DFT results

Q: What does r²SCAN+rVV10 give for RaCaF4 (space group Cmc21)?
A: The heat of formation is -4.15 eV per atom.

Q: What does vdW-DF-cx give for HfGeTe (space group P4/nmm)?
A: The heat of formation is -0.74 eV per atom.

Q: What does r2SCAN meta-GGA give for Ti4WIr3 (space group I4/mmm)?
A: The magnetization M is 0.00 Bohr magnetons per atom.

Task: estimate the r²SCAN+rVV10 result for the (310) facet of Hg2ZnSe2S (space group Cmc2_1).
Answer: surface energy 0.35 J/m2

Task: estimate the r2SCAN meta-GGA result for SrCaZn intermetallic (space group P4/nmm).
Answer: ρ(300 K) for 8 nm × 8 nm wire (r2SCAN, SOC-corrected where applicable) 32.9 micro-ohm cm, Drude relaxation time at 300 K (r2SCAN, with any spin-orbit correction) 12.2 fs, ρph(77 K) from Ziman's formula (r2SCAN, with any SOC correction) 5.29 micro-ohm cm, Drude plasma energy at the r2SCAN level, with any correction for the spin-orbit interaction 3.96 eV, d ln ρe-ph/dT at T = 300 K (r2SCAN, SOC-corrected where applicable) 0.345 % per K and electrical resistivity anisotropy ratio (max/min) 1.06

Task: estimate the PBEsol, with the gap widened to HSE06's result for ordered BeSe0.5S0.5 (space group P-4m2).
Answer: ion-clamped dielectric constant (Eg increased to the HSE06 value) 5.2 and ε_static (Eg widened to the HSE06 value) 7.1

Task: estimate the QSGW result for ZnBeSi2N4 (space group I-4).
Answer: QSGW direct band gap 6.55 eV

Q: What does r2SCAN meta-GGA give for wurtzite BeSe?
A: The heat of formation is -0.93 eV per atom.